First-principles data

Crystal, Case, Theory, Remark, Result
oxygen interstitial near the heterointerface of an amorphous HfO2 film on amorphous In3GaZn2O8, "1.0 Å into the amorphous HfO2 from interface 1, bonded to 1 In + 2 O at charge +2, bonded to 1 Hf + 1 In + 1 Zn at charge -2", TASK, one site in one model; the glass itself may hold the carrier; the same calculation in HSE06 missed its lab check, (+1/0) charge transition level above the VBM of amorphous In3GaZn2O8 0.22 eV; (0/-2) charge transition level above the VBM of amorphous In3GaZn2O8 0.49 eV
amorphous InGaZnO4 quenched at 3 K/ps, "O atom (bonded to 3 In and 1 Zn; 2.87 Å from the defect) at interstitial H (charge +1; as a hydroxyl; nearest metals Zn at 2.4 Å, Zn at 2.4 Å, In at 2.5 Å, Ga at 2.6 Å and Ga at 2.9 Å)", r2SCAN, "not checked against measurements; a learned potential made the glass; includes a lasting rearrangement of the glass; without the cell's charged background, about 0.2 eV higher per unit of positive charge; with the core hole its sign may differ", "initial-state chemical shift of the O 1s binding energy from its mean in the defect-free film -0.31 eV; O 1s BE shift (initial state only, same atom, defective minus pristine) 0.08 eV"